oxygen vacancy in amorphous indium–gallium–zinc oxide (In:Ga:Zn atomic ratio 2:1:2), 161-atom supercell, sample 1 by HISS + transition-state theory with r2SCAN prefactors (remark: a learned potential made the glass; not checked against measurements; corrected for the glass's own relaxation) -> log10 D (cm²/s) at 100 °C, q = +2 -23.8, log10 D (cm²/s) at 200 °C, q = +2 -18.6, log10 D (cm²/s) at 300 °C, q = +2 -15.3, log10 D (cm²/s) at 400 °C, q = +2 -13.0
H interstitial in amorphous In-Hf-Zn-O (In:Hf:Zn = 3:1:2), 145-atom supercell, sample 5 by HSE06 + transition-state theory with r2SCAN prefactors (remark: a learned potential made the glass; the activation energy is too high, to judge by measurements on In-Ga-Zn oxides) -> log10 D (cm²/s) at 100 °C, q = +1 -18.4, log10 D (cm²/s) at 200 °C, q = +1 -14.9, log10 D (cm²/s) at 300 °C, q = +1 -12.6, log10 D (cm²/s) at 400 °C, q = +1 -11.0